{"formula": "BaMgH4", "sg": "Cmcm", "case": "(110) surface, 7.9 Å film", "xc": "HISS", "theoretical bandgap energy [eV]": 3.50}
{"formula": "WO2F2", "sg": "Cmcm", "xc": "HSE06", "theoretical bandgap energy [eV]": 3.95}
{"formula": "rhombohedral Ti₃Rh₄Au", "sg": "R3̄m", "xc": "HSE06", "theoretical bandgap energy [eV]": 0.00}
{"formula": "monoclinic FrVTe₂", "sg": "C2/c", "case": "(001) slab, film 8.5 angstroms in thickness", "xc": "r2SCAN", "theoretical bandgap energy [eV]": 0.16}